RPBE + transition-state theory with r2SCAN vibrations run on orthorhombic Al3Ni (Pnma, No. 62), stoichiometric crystal (remark: the same calculation in r2SCAN missed its lab check on diffusion in compounds; leaves out a mechanism that could be faster; a lower path may exist) finished: diffusion activation energy Q of Ni along [100] for net transport, not tracer diffusion, at 300 °C = 2.33 eV, log10 D_Ni (cm²/s) at 100 °C, ∥ a, net transport, not tracer = -31.9, log10 D_Ni (cm²/s) at 300 °C, ∥ a, net transport, not tracer = -20.9, log10 D_Ni (cm²/s) at 400 °C, ∥ a, net transport, not tracer = -17.9
RPBE + transition-state theory with r2SCAN vibrations run on trigonal Al3Ni2 (P-3m1, No. 164), stoichiometric crystal (remark: the same calculation in r2SCAN missed its lab check on diffusion in compounds; leaves out a mechanism that could be faster; a lower path may exist) finished: activation energy for net-transport (non-tracer) diffusion of Ni along the c axis at 300 °C = 3.09 eV, log10 of the mass-transport (non-tracer) diffusion coefficient of Ni along the c axis in cm²/s at 100 °C = -42.3, log10 of the mass-transport (non-tracer) diffusion coefficient of Ni along the c axis in cm²/s at 300 °C = -27.7, log10 of the mass-transport (non-tracer) diffusion coefficient of Ni along the c axis in cm²/s at 400 °C = -23.6
PBEsol + transition-state theory with r2SCAN vibrations run on orthorhombic Ni2Si (Pnma, No. 62), 0.2 at.% excess Ni (remark: the same calculation in r2SCAN missed its lab check on diffusion in compounds; a lower path may exist) finished: diffusion activation energy Q of Ni along [010] for net transport, not tracer diffusion, at 300 °C = 1.93 eV, log10 of the mass-transport (non-tracer) diffusion coefficient of Ni along the b axis in cm²/s at 100 °C = -28.9, log10 of the mass-transport (non-tracer) diffusion coefficient of Ni along the b axis in cm²/s at 300 °C = -20.8, log10 of the mass-transport (non-tracer) diffusion coefficient of Ni along the b axis in cm²/s at 400 °C = -18.2
r2SCAN + transition-state theory with r2SCAN vibrations run on orthorhombic Al3Ni5 (Cmmm, No. 65), 0.2 at.% excess Ni, with the a axis shorter than b (remark: this method missed its lab check on diffusion in compounds; a lower path may exist) finished: activation energy for net-transport (non-tracer) diffusion of Ni along the c axis at 300 °C = 3.16 eV, log10 of the mass-transport (non-tracer) diffusion coefficient of Ni along the c axis in cm²/s at 100 °C = -42.9, log10 of the mass-transport (non-tracer) diffusion coefficient of Ni along the c axis in cm²/s at 300 °C = -28.5, log10 of the mass-transport (non-tracer) diffusion coefficient of Ni along the c axis in cm²/s at 400 °C = -24.3, D_0,c(Ni), net-transport diffusivity, not tracer = 0.2 cm²/s, ΔV* for Ni diffusion ∥ c (net transport, not tracer) = 0.86 atomic volumes
RPBE + transition-state theory with r2SCAN vibrations run on cubic NiSi2 (Fm-3m, No. 225), 0.2 at.% excess Ni (remark: the same calculation in r2SCAN missed its lab check on diffusion in compounds; which defect holds an off-stoichiometry is unsure; leaves out a mechanism that could be faster) finished: local Arrhenius slope at 300 °C, as an activation energy, of the net-transport (not tracer) diffusivity of Ni = 1.74 eV, log₁₀ of the Ni diffusivity for net mass transport (not the tracer diffusivity) in cm²/s at 100 °C = -29.1, log₁₀ of the Ni diffusivity for net mass transport (not the tracer diffusivity) in cm²/s at 300 °C = -20.9, log₁₀ of the Ni diffusivity for net mass transport (not the tracer diffusivity) in cm²/s at 400 °C = -18.6
PBEsol + transition-state theory with r2SCAN vibrations run on cubic AlNi (Pm-3m, No. 221), 0.2 at.% excess Al (remark: the same calculation in r2SCAN missed its lab check on diffusion in compounds; a lower path may exist) finished: local Arrhenius slope at 300 °C, as an activation energy, of the net-transport (not tracer) diffusivity of Ni = 2.68 eV, log₁₀ of the Ni diffusivity for net mass transport (not the tracer diffusivity) in cm²/s at 100 °C = -38.2, log₁₀ of the Ni diffusivity for net mass transport (not the tracer diffusivity) in cm²/s at 300 °C = -25.6, log₁₀ of the Ni diffusivity for net mass transport (not the tracer diffusivity) in cm²/s at 400 °C = -22.1